Computed values

Within r²SCAN, MgBe2ZnSeS3 (Cm) is found to have an average distance between Se and its 4 nearest neighbours of 2.350 Å and an average distance between S and its 4 nearest neighbours of 2.268 Å. Within r²SCAN, ordered Mg0.25Zn0.25Cd0.5Se (Cm) is found to have an average distance between Se and its 4 nearest neighbours of 2.586 Å. CdZn5STe3Se2 (Cm) was studied in HSE, where its average distance between Se and its 4 nearest neighbours equals 2.526 Å and its average distance between Te and its 4 nearest neighbours equals 2.679 Å. Within r²SCAN, Li2MgGeSeS3 (P1) is found to have an average distance between Se and its 4 nearest neighbours of 2.505 Å. Within r²SCAN, MgZnSeS (Cc) is found to have an average distance between Se and its 4 nearest neighbours of 2.509 Å and an average distance between S and its 4 nearest neighbours of 2.401 Å. ordered Mg0.5Hg0.5Te0.75Se0.25 (Cm) was studied in HSE, where its average distance between Se and its 4 nearest neighbours equals 2.649 Å and its average distance between Te and its 4 nearest neighbours equals 2.812 Å. Within HSE, ordered CdS0.2Te0.2Se0.6 (P1) is found to have an average distance between Se and its 4 nearest neighbours of 2.666 Å. Within HSE, ordered Y2S2Te0.5Se0.5 (C2/m) is found to have an average distance between Se and its 4 nearest neighbours of 2.927 Å and an average distance between Te and its 4 nearest neighbours of 3.012 Å. Within r²SCAN, ordered ZnS0.6Se0.4 (C2) is found to have an average distance between Se and its 4 nearest neighbours of 2.443 Å. Within HSE, ordered CuIn0.5Al0.5Se1.5S0.5 (P1) is found to have an average distance between Se and its 4 nearest neighbours of 2.480 Å. ordered CdS0.2Te0.4Se0.4 (P1) was studied in HSE, where its average distance between Se and its 4 nearest neighbours equals 2.672 Å. Within HSE, ScGe2SbSe5 (Cm) is found to have an average distance between Se and its 4 nearest neighbours of 2.763 Å.